DFT results

Ba1 Mg1 O7 Te2 in No. 40, Se_O center (site 1 of 5), sublattice concentration 1/28 by r2SCAN meta-GGA (remark: doubtful: the cell isn't fully relaxed) -> computed widest gap near the Fermi level 2.402 eV, computed gap between filled and empty levels 2.402 eV
Ca2Cu8SbAs3 in Amm2 by PET-OMat-S (machine-learned potential) -> transverse speed of sound in a polycrystal 2.131 km/s, elastic Debye temperature 279.8 K
Ir1 K1 S2 in No. 164, (11-20) facet, 3.7-Å-thick slab by MS-PBEl -> ionization potential 3.00 eV
Co9 Nb2 W1 in No. 123, Mo_Nb center, sublattice concentration 1/8 by DFT (PBEsol) -> substitution energy 0.60 eV
Br6 Ge1 Mn2 in No. 12, sheet, layer count 2 by rVV10 -> hole mass (harmonic mean over directions) 0.878 m_e, largest spin moment on one atom 4.519 μB
Be1 P2 in No. 15, Al_P center (site 1 of 5), sublattice concentration 1/16 by AM05 -> net spin moment of the cell 0.073 μB, largest spin moment on one atom 0.007 μB
ordered Cs0.2Rb0.8F in No. 12, neutral Cs_Rb center (site 2 of 2), 30 atoms/cell by HSE06 hybrid DFT -> mean outward shift of the defect site's first shell of neighbours 0.088 Å, largest shift of a host atom 0.115 Å
Ag1 Au1 K2 S2 in No. 12, (010) facet, 12.6-Å-thick slab by HSE06 hybrid DFT -> mean distance to the nearest neighbour 2.631 Å, distance between the film's outermost nuclei 10.05 Å, shortest distance between two atoms 2.322 Å
Au10 Nb1 V1 in No. 12 by HSE06 hybrid DFT (remark: not the ground state) -> net moment 0.07 μB per atom
Ba3 Ni1 O4 in No. 167, Zn_Ni center, sublattice concentration 1/4 by HSE06 hybrid DFT -> substitution energy -0.30 eV
Pd5 Te1 Y1 in No. 123, La_Y center, sublattice concentration 1/4 by DFT (PBEsol) -> substitution energy 0.60 eV
Al1 Pd1 Pt2 in No. 69, neutral Pd_Pt center (12-fold site), 32-atom cell, μi = μi(pure element) by PET-OMAD-S (machine-learned potential) -> defect formation energy 0.09 eV
Ag2 Cu1 N1 Te4 in No. 113 by DFT (PBEsol) -> energy of formation 0.33 eV per atom
Hf2PtGa2 in C2/m, (001) surface, 8.6 Å film by SevenNet-l3i5 (machine-learned potential) -> surface energy 1.34 J/m²
Au1 Cu4 in No. 87, (110) facet, 4.1-Å-thick slab by r2SCAN meta-GGA -> mean distance to the nearest neighbour 2.488 Å, distance between the film's outermost nuclei 2.989 Å, shortest distance between two atoms 2.471 Å
Ni1 O4 V1 in No. 12 by r2SCAN meta-GGA -> density of states within about 0.4 eV of the Fermi level 0.199 states/eV per atom, spin polarisation near the Fermi level 95.08 %, largest spin moment on one atom 0.926 μB
Te2 W1 in No. 187 by LDA+SOC -> computed smallest direct gap 0.720 eV
N3 U2 in No. 164, (0001) facet, 11.3-Å-thick slab by HSEsol (remark: doubtful: this k-mesh is coarse for a metal) -> work function 3.81 eV
Cr3Si-type Mo3Sn, Ge_Mo center, sublattice concentration 1/24 by DFT-LDA (remark: doubtful: it includes the strain energy of another functional's geometry) -> substitution energy 1.31 eV
Cr1 Ge2 Li1 O6 in No. 15, (010) facet, 8.5-Å-thick slab by HSE12 -> largest spin moment on one atom 2.597 μB
Ag3 Cu3 Sc4 in No. 38 by HSE06 hybrid DFT -> energy of formation -0.24 eV per atom
Hf5 Si4 in No. 92, Sn_Si center (site 1 of 2), sublattice concentration 1/16 by HSE06 hybrid DFT -> density of states within about 0.4 eV of the Fermi level 0.407 states/eV per atom
ordered Sn0.2Ge0.6Si0.2 in No. 8, P_Ge center (site 1 of 6), sublattice concentration 1/18 by r2SCAN+D3(BJ)-ATM (remark: doubtful) -> substitution energy 0.51 eV
α-CuAlBr4 in P-42c, (101) surface, 5.0 Å film by DFT (PBEsol) -> surface energy 0.08 J/m²